Computed values

C₄Ta₃Zr (space group I4/mmm) by LDA => DOS within ~0.2 eV of EF 0.302 states/eV per atom
B₆Hf₂Sc (space group P6/mmm) by r2SCAN-L => DOS within ~0.2 eV of EF 0.162 states/eV per atom
ordered Hf₀.₂₅Zr₀.₇₅C (space group Cm), using the HfZr₃B₄ cell parameters by SG4 => DOS within ~0.2 eV of EF 0.198 states/eV per atom
CHfNTi (space group P6̄m2) by PBEsol => DOS within ~0.2 eV of EF 0.319 states/eV per atom, Voigt–Reuss–Hill shear modulus 119.3 GPa, E_VRH 310.3 GPa, elastic constant C11 495.3 GPa, elastic constant C12 154.2 GPa, elastic constant C13 124.2 GPa
Ca₂Co₃FeP₂Si₂ (space group C2) by PBEsol => DOS within ~0.2 eV of EF 0.492 states/eV per atom
cubic perovskite strontium ferrate(IV), (110)-plane biaxial strain: -1.5% by HSE06 => DOS within ~0.2 eV of EF 0.077 states/eV per atom, spin polarisation of the electronic states near the Fermi level 100 %, largest single-site spin moment (m_max) 3.603 μ_B, energy relative to the unstrained structure 5.746 meV/atom, average in-plane stress (σxx + σyy)/2 (tensile > 0) -5.572 GPa [measured: unstrained SrFeO3 (perovskite, Pm-3m): ordered moment 2.7 μB (for Fe, 77 K, helical spin structure)]
ordered BaZn₀.₅Cd₀.₅ (space group P4/mmm) by HSE06 => DOS within ~0.2 eV of EF 0.679 states/eV per atom, average Fermi velocity 6.258 10⁵ m/s, Voigt–Reuss–Hill shear modulus 13.54 GPa, E_VRH 33.09 GPa, elastic constant C11 40.22 GPa, elastic constant C12 6.04 GPa
PtRh3 (space group P4/mmm), on the lattice of PtAu3 by HSE06 => DOS within ~0.2 eV of EF 1.159 states/eV per atom, average Fermi velocity 4.487 10⁵ m/s
NdGeBi (space group Cmcm) by PBEsol+U+D3(BJ) => DOS within ~0.2 eV of EF 0.337 states/eV per atom, spin polarisation of the electronic states near the Fermi level 0.71 %, largest single-site spin moment (m_max) 3.025 μ_B
InMg₂Zr (space group P4/mmm) by TM => DOS within ~0.2 eV of EF 0.555 states/eV per atom
La₃RuZn₂ (space group P4/mmm), -2.4% biaxial (001) strain at constant perpendicular cell length by LDA => DOS within ~0.2 eV of EF 1.060 states/eV per atom
AlGaSc (space group P4/nmm) by r²SCAN => DOS within ~0.2 eV of EF 0.611 states/eV per atom, isotropically averaged Drude plasma energy 4.229 eV, c-axis Drude plasma frequency 3.285 eV, mean ρ0 × λ over crystal directions 13.02 10⁻¹⁶ Ω m², in-plane ρλ product 11.21 10⁻¹⁶ Ω m², out-of-plane (c-axis) ρλ product 19.20 10⁻¹⁶ Ω m²
AlNPSb (space group P222₁), using the GaAlNP cell parameters by r2SCAN+rVV10 => DOS within ~0.2 eV of EF 0.146 states/eV per atom
Al₂Ni (space group Fm3̄m) by vdW-DF => DOS within ~0.2 eV of EF 0.456 states/eV per atom, average Fermi velocity 8.691 10⁵ m/s
Al₄MgSr (space group P6/mmm) by SCAN => DOS within ~0.2 eV of EF 0.418 states/eV per atom
AsGa₂InN₂ (space group P3m1), (101̄0)-plane biaxial strain: +2.4% by PBEsol => DOS within ~0.2 eV of EF 0.112 states/eV per atom, energy relative to the unstrained structure 10.49 meV/atom, average in-plane stress (σxx + σyy)/2 (tensile > 0) 4.284 GPa
CdHg₂STe₂ (space group C222) by LDA => DOS within ~0.2 eV of EF 0.037 states/eV per atom
AsBiHg (space group R3m), using the HgSbAs cell parameters by PBEsol => DOS within ~0.2 eV of EF 0.352 states/eV per atom, average Fermi velocity 7.947 10⁵ m/s
vulcanite copper monotelluride, (001)-plane biaxial strain: +1.5% by HSE06+D3(BJ) (remark: doubtful) => DOS within ~0.2 eV of EF 0.314 states/eV per atom, average Fermi velocity 7.873 10⁵ m/s
BaGaMgSn₂ (space group I4̄m2) by SCAN+rVV10 => DOS within ~0.2 eV of EF 0.406 states/eV per atom
AsLuScTe (space group R3m) by vdW-DF-C09 => DOS within ~0.2 eV of EF 0.486 states/eV per atom, average Fermi velocity 3.892 10⁵ m/s
AgMgY₂ (space group P4/mmm) by LDA => DOS within ~0.2 eV of EF 0.930 states/eV per atom, average Fermi velocity 2.568 10⁵ m/s
Nb₅Ta (space group C2/m) by LAK => DOS within ~0.2 eV of EF 1.327 states/eV per atom
Sn2Si3 (space group Imm2) by PBEsol => DOS within ~0.2 eV of EF 0.079 states/eV per atom